DFT results

[DFT (LDA)] KGeP [P3m1, No. 156]: calculated smallest direct gap = 0.613 eV
[BEEF-vdW] IrLiS2 [R-3m, No. 166] (remark: without LO-TO splitting): highest zone-center phonon frequency = 324 cm-1
[PET-MAD-S 1.6 (machine-learned potential)] CdPt4Ba [F-43m, No. 216], (001) biaxial strain, ε∥ = +2%, ε⊥ = 0: lowest optical phonon at the zone centre (negative if imaginary) = 62.20 cm⁻¹
[DFT-PBEsol] Zr2Co2Au [Immm]: density of states within about 0.2 eV of the Fermi level = 0.888 states/eV per atom, spin polarisation near the Fermi level = -4.06 %, shear modulus (Hill average) = 45.09 GPa, Young's modulus (Hill average) = 124.1 GPa, largest spin moment on one atom = 0.238 μB, Poisson's ratio (Hill average) = 0.376
[DFT-PBEsol] Ga7As6Bi [I-4m2]: formation energy = -0.23 eV/atom
[DFT-PBEsol] In6ZnSiN8 [P-42m, No. 111]: lowest optical phonon at the zone centre (negative if imaginary) = 89.09 cm⁻¹
[DFT-PBEsol] ordered ScSe0.5S0.5 [R3m, No. 160]: density of states within about 0.4 eV of the Fermi level = 0.328 states/eV per atom
[DFT-PBEsol] ZnCoY2C [P4/mmm, No. 123]: density of states within about 0.2 eV of the Fermi level = 0.609 states/eV per atom, shear modulus (Hill average) = 58.71 GPa, Young's modulus (Hill average) = 150.0 GPa, elastic constant C11 = 220.6 GPa, elastic constant C12 = 34.37 GPa, elastic constant C13 = 48.67 GPa
[HISS] Ag4Ni4Ge [I4/mmm, No. 139] (remark: doubtful: it relaxed to a cell whose proportions differ from the given one's by over 8%): calculated band gap = 0.00 eV
[DFT (r2SCAN)] CdSrOTe [P6_3mc, No. 186] (remark: without LO-TO splitting): highest zone-center phonon frequency = 514 cm-1
[DFT (r2SCAN)] AlVZr2N2 [Imm2, No. 44]: volume = 13.9 Å³/atom
[r²SCAN-L] Hf3C2O [P-3m1]: volume = 12.3 Å³/atom